Simulation summary

Q: What does r2SCAN+rVV10 with HSE06 band edges give for monolayer MoSi2N4 stacked on monolayer WSTe (remark: this method failed a lab check: barrier for holes)?
A: The band offset VBM(WSTe) − VBM(MoSi2N4) is 1.425 eV.

Task: estimate the r2SCAN+rVV10 with HSE06 band edges result for monolayer GaS stacked on monolayer HfSSe (remark: this method failed a lab check: barrier for holes).
Answer: band offset VBM(HfSSe) − VBM(GaS) 0.635 eV

Task: estimate the r2SCAN+rVV10 with HSE06 band edges result for monolayer HfSe2 stacked on monolayer Mo0.5W0.5Te2 (remark: this method failed a lab check: barrier for holes).
Answer: band offset VBM(Mo0.5W0.5Te2) − VBM(HfSe2) 0.877 eV

Q: What does r2SCAN+rVV10 with HSE06 band edges give for monolayer HfSeS stacked on monolayer WSe2 (remark: this method failed a lab check: barrier for holes)?
A: The band offset VBM(WSe2) − VBM(HfSeS) is 0.886 eV.

Q: What does r2SCAN+rVV10 with HSE06 band edges give for HfSSe on MoSeTe (remark: unreliable, as it has next to no gap; this method failed a lab check: barrier for holes)?
A: The band offset VBM(MoSeTe) − VBM(HfSSe) is 1.103 eV.

Task: estimate the r2SCAN+rVV10 with HSE06 band edges result for monolayer GeSe stacked on monolayer HgI2 (remark: this method failed a lab check: barrier for holes).
Answer: band offset VBM(HgI2) − VBM(GeSe) -1.434 eV

Task: estimate the r2SCAN+rVV10 with HSE06 band edges result for monolayer Mo0.75W0.25Se2 stacked on monolayer SnS (remark: this method failed a lab check: barrier for holes).
Answer: band offset VBM(SnS) − VBM(Mo0.75W0.25Se2) 0.400 eV

Q: What does r2SCAN+rVV10 with HSE06 band edges give for monolayer PbFI stacked on monolayer MoTe2 (remark: this method failed a lab check: barrier for holes)?
A: The band offset VBM(MoTe2) − VBM(PbFI) is 1.928 eV.

Q: What does r2SCAN+rVV10 with HSE06 band edges give for monolayer Bi2Te2Se stacked on monolayer MoS2 (remark: this method failed a lab check: barrier for holes)?
A: The band offset VBM(MoS2) − VBM(Bi2Te2Se) is -0.546 eV.

Q: What does r2SCAN+rVV10 with HSE06 band edges give for monolayer PtSTe stacked on monolayer MoS2 (remark: this method failed a lab check: barrier for holes)?
A: The band offset VBM(MoS2) − VBM(PtSTe) is -1.134 eV.